Compound	System	Theory	Remark	Energy of the +2/+1 charge transition level above the valence-band maximum of silicon [eV]
regular Si-Si bond site near the interface in model 3 of the SiO2/Si(001) stack	depth in Si = 1.6 Å, relative to interface 1	HISS	one site in one model; a metastable level in HSE06; the same calculation in HSE06 missed its lab check	0.01